DFT results

| formula | symmetry | case | method | remark | result |
|---|---|---|---|---|---|
| Si$_{4}$Zr$_{5}$ | P6$_{3}$/mcm, No. 193 | indium replacing silicon (InSi) (13-fold site), 1 in every 16 substituted | HSE | - | density of electronic states g(E) within roughly 0.4 eV on either side of the Fermi level 0.429 states/eV per atom |
| CrF$_{5}$ | C2/c, No. 15 | chlorine replacing fluorine (ClF) (site 2 of 3), 1 in every 30 substituted | r2SCAN+rVV10 | - | unit-cell edge length a 9.326 Å; unit cell dimension b 4.936 Å; unit cell dimension c 7.012 Å; mean nearest-neighbor distance d$_{NN}$ of the dopant site 2.169 Å; relative variation of the volume per atom 5.227 % |
| HfZrTaS6 | P312 | sheet, 2 layers | HSE12s | - | computed E$_{g}$ 0.0 eV |
| TaNbW4Mo2 | P-4m2 | Zr substituting for W (site 1 of 3), 12.5% Zr | HSE | - | density of electronic states g(E) within roughly 0.4 eV on either side of the Fermi level 0.473 states/eV per atom |
| GeSi$_{9}$Sn$_{4}$ | Cm, No. 8 | neutral vacancy on the tin sublattice (VSn) (site 2 of 4), 42-atom host supercell, chemical potentials taken from the elemental phases | PET-OMAD-S (machine-learned potential) | - | energy of formation -0.4 eV |
| H$_{6}$IrK$_{2}$Na(110) surface | Fm$\bar{3}$m, No. 225 | d$_{slab}$ = 8.5 Å | HSE | - | surface energy σ 0.5 J m⁻² |
| IrRh$_{4}$ | R$\bar{3}$m, No. 166 | - | PET-OMAD-S (machine-learned potential) | - | lowest optical-branch frequency at the BZ center (negative for an imaginary mode) 84.84 1/cm |
| Cu2SiSe4 | I-42m | neutral Cu vacancy, 35-atom cell | r2SCAN+D4 | - | density of electronic states g(E) within roughly 0.4 eV on either side of the Fermi level 0.708 states/eV per atom |
| VS2N3Br2 | P-1 | neutral Br vacancy (1-fold site), 32-atom cell, from the pure elements | r2SCAN+D3(BJ)-ATM | - | energy of formation 1.4 eV |
| Au$_{2}$Cu$_{3}$In | P$\bar{6}$2m, No. 189 | - | PET-OMat-S (machine-learned potential) | without LO-TO splitting | highest phonon wavenumber at q = 0 (without LO–TO splitting) 194 1/cm |
| CNa$_{2}$S$_{3}$ | C2/c, No. 15 | neutral vacancy on the carbon sublattice (VC), 36-atom host supercell, chemical potentials taken from the elemental phases | LDA | doubtful: it includes the strain energy of another functional's geometry | energy of formation -0.3 eV |
| MgTl₂SiTe₄(100) | I4̄2m | 12.5 Å film | GGA-PBEsol | - | E$_{vac}$ − E$_{CBM}$ 4.5 eV |